DFT results

## RhCl(PF₃) + N₂H₄ → Rh(NH₂)₂Cl(PF₃) (gas phase, oxidative addition)
transition-state theory with Eckart tunneling on ωB97M-V//ωB97X-D3(BJ) results
remark: this method missed its lab check on rates; needs a change of spin, so may be far slower; may be far slower at low pressure; a path in another spin may be far faster
log10 of the rate constant in cm³ molecule⁻¹ s⁻¹ (100 °C, triplet path, high-pressure limit): -23.0
log10 of the rate constant in cm³ molecule⁻¹ s⁻¹ (200 °C, triplet path, high-pressure limit): -21.2
log10 of the rate constant in cm³ molecule⁻¹ s⁻¹ (300 °C, triplet path, high-pressure limit): -19.9
log10 of the rate constant in cm³ molecule⁻¹ s⁻¹ (400 °C, triplet path, high-pressure limit): -18.9

## the gas-phase reaction Ru(cymene) + Si(OH)(NH2)3 → RuH(OSi(NH2)3)(cymene), second reactant: a molecular model of a silanol on nitride; surface modeled: silicon nitride; cymene: p-cymene
transition-state theory with Eckart tunneling on PW6B95-D3(BJ)//ωB97X-D3(BJ) (ωB97X-V for some structures) results
remark: not checked against measurements; another of the model's groups binds in the highest saddle, which may lie too low; needs a change of spin, so may be far slower; overstated, as the saddle lies below the reactants
log10 of the rate constant in cm³ molecule⁻¹ s⁻¹ (100 °C, singlet path, high-pressure limit): -9.6
log10 of the rate constant in cm³ molecule⁻¹ s⁻¹ (200 °C, singlet path, high-pressure limit): -9.6
log10 of the rate constant in cm³ molecule⁻¹ s⁻¹ (300 °C, singlet path, high-pressure limit): -10.5
log10 of the rate constant in cm³ molecule⁻¹ s⁻¹ (400 °C, singlet path, high-pressure limit): -11.5

## the gas-phase ligand exchange Ir(CH2CHCH2)(CO)3 + AlH3 → IrH(CO)3 + AlH2(CH2CHCH2)
transition-state theory with Eckart tunneling on r²SCAN-D4//ωB97X-D3(BJ) results
remark: not checked against measurements
log10 of the rate constant in cm³ molecule⁻¹ s⁻¹ (100 °C, high-pressure limit): -13.4
log10 of the rate constant in cm³ molecule⁻¹ s⁻¹ (200 °C, high-pressure limit): -13.3
log10 of the rate constant in cm³ molecule⁻¹ s⁻¹ (300 °C, high-pressure limit): -13.2
log10 of the rate constant in cm³ molecule⁻¹ s⁻¹ (400 °C, high-pressure limit): -13.2

## gas-phase protolysis Ir(C2H4)2Cp + HI → Ir(C2H4)2I + CpH
transition-state theory with Eckart tunneling on PW6B95-D3(BJ)//ωB97X-D3(BJ) results
remark: the same calculation in ωB97M-V missed its lab check on rates
log10 of the rate constant in cm³ molecule⁻¹ s⁻¹ (100 °C, high-pressure limit): -27.5
log10 of the rate constant in cm³ molecule⁻¹ s⁻¹ (200 °C, high-pressure limit): -24.6
log10 of the rate constant in cm³ molecule⁻¹ s⁻¹ (300 °C, high-pressure limit): -22.8
log10 of the rate constant in cm³ molecule⁻¹ s⁻¹ (400 °C, high-pressure limit): -21.4

## the gas-phase reaction Hf(N(CH3)2)3Cp + HOSiH2OSiH2OH → Hf(OSiH2OSiH2OH)(N(CH3)2)3 + CpH, path: proton relay through the neighboring OH; second reactant: a molecular model of a pair of neighbouring silanols; surface modeled: silica
transition-state theory with Eckart tunneling on r²SCAN-D4//ωB97X-D3(BJ) results
remark: not checked against measurements; the direct proton transfer may be lower
log10 of the rate constant in cm³ molecule⁻¹ s⁻¹ (100 °C, high-pressure limit): -25.6
log10 of the rate constant in cm³ molecule⁻¹ s⁻¹ (200 °C, high-pressure limit): -24.0
log10 of the rate constant in cm³ molecule⁻¹ s⁻¹ (300 °C, high-pressure limit): -22.9
log10 of the rate constant in cm³ molecule⁻¹ s⁻¹ (400 °C, high-pressure limit): -22.1

## gas-phase formation of SiHCl<sub>2</sub>NHC(CH<sub>3</sub>)<sub>3</sub> and H<sub>2</sub> from SiH<sub>2</sub>Cl<sub>2</sub> and (CH<sub>3</sub>)<sub>3</sub>CNH<sub>2</sub> by protonolysis
transition-state theory with Eckart tunneling on PBE0-D3(BJ)//ωB97X-D3(BJ) results
remark: the same calculation in ωB97M-V missed its lab check on rates
log10 of the rate constant in cm³ molecule⁻¹ s⁻¹ (100 °C, high-pressure limit): -30.7
log10 of the rate constant in cm³ molecule⁻¹ s⁻¹ (200 °C, high-pressure limit): -27.7
log10 of the rate constant in cm³ molecule⁻¹ s⁻¹ (300 °C, high-pressure limit): -25.5
log10 of the rate constant in cm³ molecule⁻¹ s⁻¹ (400 °C, high-pressure limit): -24.0

## gas-phase abstraction from ZnCl<sub>2</sub> by atomic hydrogen to form ZnCl and HCl
transition-state theory with Eckart tunneling on r²SCAN-D4//ωB97X-D3(BJ) results
log10 of the rate constant in cm³ molecule⁻¹ s⁻¹ (100 °C, high-pressure limit): -10.8
log10 of the rate constant in cm³ molecule⁻¹ s⁻¹ (200 °C, high-pressure limit): -10.5
log10 of the rate constant in cm³ molecule⁻¹ s⁻¹ (300 °C, high-pressure limit): -10.3
log10 of the rate constant in cm³ molecule⁻¹ s⁻¹ (400 °C, high-pressure limit): -10.2

## gas-phase reaction Al(CH3CH(CH3)O)(CH3)2 + B(OH)(OSiH3)2 → Al(OB(OSiH3)2)(CH3CH(CH3)O)(CH3) + CH4, second reactant: a molecular model of boron's hydroxyl; surface modeled: silica
transition-state theory with Eckart tunneling on r²SCAN-D4//ωB97X-D3(BJ) results
remark: not checked against measurements; overstated, as the saddle lies below the reactants
log10 of the rate constant in cm³ molecule⁻¹ s⁻¹ (100 °C, high-pressure limit): -14.1
log10 of the rate constant in cm³ molecule⁻¹ s⁻¹ (200 °C, high-pressure limit): -14.8
log10 of the rate constant in cm³ molecule⁻¹ s⁻¹ (300 °C, high-pressure limit): -15.2
log10 of the rate constant in cm³ molecule⁻¹ s⁻¹ (400 °C, high-pressure limit): -15.4

## the gas-phase ligand exchange Pt(CH3)3Cp + SiH2Cl2 → Pt(CH3)2CpCl + SiH2ClCH3
transition-state theory with Eckart tunneling on PBE0-D3(BJ)//ωB97X-D3(BJ) results
remark: not checked against measurements; part of the path wasn't followed, so the barrier may be higher
log10 of the rate constant in cm³ molecule⁻¹ s⁻¹ (100 °C, high-pressure limit): -39.7
log10 of the rate constant in cm³ molecule⁻¹ s⁻¹ (200 °C, high-pressure limit): -34.7
log10 of the rate constant in cm³ molecule⁻¹ s⁻¹ (300 °C, high-pressure limit): -31.4
log10 of the rate constant in cm³ molecule⁻¹ s⁻¹ (400 °C, high-pressure limit): -29.1

## the gas-phase silylation HfCl4 + SiHCl3 → Hf(SiCl3)Cl3 + HCl
transition-state theory with Eckart tunneling on PBE0-D3(BJ)//ωB97X-D3(BJ) results
remark: not checked against measurements
log10 of the rate constant in cm³ molecule⁻¹ s⁻¹ (100 °C, high-pressure limit): -39.7
log10 of the rate constant in cm³ molecule⁻¹ s⁻¹ (200 °C, high-pressure limit): -34.4
log10 of the rate constant in cm³ molecule⁻¹ s⁻¹ (300 °C, high-pressure limit): -30.8
log10 of the rate constant in cm³ molecule⁻¹ s⁻¹ (400 °C, high-pressure limit): -28.3

## gas-phase reaction Zr(N(CH3)2)4 + cyclo[OSiH2OSiH2] → Zr(OSiH2OSiH2N(CH3)2)(N(CH3)2)3, second reactant: a molecular model of a siloxane ring of two Si; surface modeled: silica
transition-state theory with Eckart tunneling on PW6B95-D3(BJ)//ωB97X-D3(BJ) results
remark: not checked against measurements; in ωB97M-V at 300 °C it's limited by collisions, so only an upper bound; overstated, as the saddle lies below the reactants
log10 of the rate constant in cm³ molecule⁻¹ s⁻¹ (100 °C, high-pressure limit): -9.6
log10 of the rate constant in cm³ molecule⁻¹ s⁻¹ (200 °C, high-pressure limit): -9.5
log10 of the rate constant in cm³ molecule⁻¹ s⁻¹ (300 °C, high-pressure limit): -9.5
log10 of the rate constant in cm³ molecule⁻¹ s⁻¹ (400 °C, high-pressure limit): -9.4

## reaction of AlF<sub>3</sub> with SiHCl<sub>3</sub> to form Al(SiCl<sub>3</sub>)F<sub>2</sub> and HF in the gas phase
transition-state theory with Eckart tunneling on CCSD(T)//ωB97X-D3(BJ) results
remark: not checked against measurements
log10 of the rate constant in cm³ molecule⁻¹ s⁻¹ (100 °C, high-pressure limit): -39.7
log10 of the rate constant in cm³ molecule⁻¹ s⁻¹ (200 °C, high-pressure limit): -34.2
log10 of the rate constant in cm³ molecule⁻¹ s⁻¹ (300 °C, high-pressure limit): -30.7
log10 of the rate constant in cm³ molecule⁻¹ s⁻¹ (400 °C, high-pressure limit): -28.2

## gas-phase formation of Ir(NH<sub>2</sub>NH)(CO)<sub>3</sub> and CH<sub>3</sub>CHCH<sub>2</sub> from Ir(CH<sub>2</sub>CHCH<sub>2</sub>)(CO)<sub>3</sub> and N<sub>2</sub>H<sub>4</sub> by protonolysis
transition-state theory with Eckart tunneling on PBE0-D3(BJ)//ωB97X-D3(BJ) results
remark: the same calculation in ωB97M-V missed its lab check on rates
log10 of the rate constant in cm³ molecule⁻¹ s⁻¹ (100 °C, high-pressure limit): -21.8
log10 of the rate constant in cm³ molecule⁻¹ s⁻¹ (200 °C, high-pressure limit): -20.4
log10 of the rate constant in cm³ molecule⁻¹ s⁻¹ (300 °C, high-pressure limit): -19.4
log10 of the rate constant in cm³ molecule⁻¹ s⁻¹ (400 °C, high-pressure limit): -18.6

## the gas-phase ligand exchange RhCl(CO)2 + SiH2Cl2 → RhH(CO)2 + SiHCl3
transition-state theory with Eckart tunneling on CCSD(T)//ωB97X-D3(BJ) results
remark: not checked against measurements; overstated, as the saddle lies below the reactants; its basis overbinds saddles with such heavy atoms, so the barrier is probably too low
log10 of the rate constant in cm³ molecule⁻¹ s⁻¹ (100 °C, high-pressure limit): -9.7
log10 of the rate constant in cm³ molecule⁻¹ s⁻¹ (200 °C, high-pressure limit): -10.4
log10 of the rate constant in cm³ molecule⁻¹ s⁻¹ (300 °C, high-pressure limit): -11.2
log10 of the rate constant in cm³ molecule⁻¹ s⁻¹ (400 °C, high-pressure limit): -11.7

## exchange reaction SiBr<sub>4</sub>(g) + Al(CH<sub>3</sub>)<sub>2</sub>Cl(g) → SiBr<sub>3</sub>Cl(g) + Al(CH<sub>3</sub>)<sub>2</sub>Br(g)
transition-state theory with Eckart tunneling on PW6B95-D3(BJ)//ωB97X-D3(BJ) results
remark: not checked against measurements
log10 of the rate constant in cm³ molecule⁻¹ s⁻¹ (100 °C, high-pressure limit): -22.9
log10 of the rate constant in cm³ molecule⁻¹ s⁻¹ (200 °C, high-pressure limit): -21.3
log10 of the rate constant in cm³ molecule⁻¹ s⁻¹ (300 °C, high-pressure limit): -20.2
log10 of the rate constant in cm³ molecule⁻¹ s⁻¹ (400 °C, high-pressure limit): -19.3

## gas-phase reaction HF + cyclo[OSiH2OSiH2OSiH2] → HOSiH2OSiH2OSiH2F, second reactant: a molecular model of a siloxane ring of three Si; surface modeled: silica
transition-state theory with Eckart tunneling on PW6B95-D3(BJ)//ωB97X-D3(BJ) results
remark: not checked against measurements
log10 of the rate constant in cm³ molecule⁻¹ s⁻¹ (100 °C, high-pressure limit): -21.8
log10 of the rate constant in cm³ molecule⁻¹ s⁻¹ (200 °C, high-pressure limit): -19.8
log10 of the rate constant in cm³ molecule⁻¹ s⁻¹ (300 °C, high-pressure limit): -18.4
log10 of the rate constant in cm³ molecule⁻¹ s⁻¹ (400 °C, high-pressure limit): -17.5